Computed values

At the r2SCAN level, δ′-NbN [P63/mmc] (for T = 600 K) (remark: metallic, and in good metals electrons carry most of the heat; by r2SCAN, their part is 41 W/(m K) at 300 K; the lattice part leaves out scattering by electrons, so may be too high) shows a lattice thermal conductivity of 60 W/(m K), an isotopically pure lattice thermal conductivity of 60 W/(m K), a lattice thermal conductivity in 100 nm grains of 32 W/(m K), a lattice thermal diffusivity of 17 mm²/s, an isochoric heat capacity of 3.58 MJ/(m³ K) and a heat capacity weighted anharmonic linewidth percent of frequency of 0.74.

According to r2SCAN, YScO2(O2) [Cm] (at 600 K) has a lattice thermal conductivity of 5.8 W/(m K), an isotopically pure lattice thermal conductivity of 5.8 W/(m K), a lattice thermal conductivity in 100 nm grains of 4.6 W/(m K), a lattice thermal diffusivity of 1.8 mm²/s, an isochoric heat capacity of 3.27 MJ/(m³ K) and a heat capacity weighted anharmonic linewidth percent of frequency of 3.8.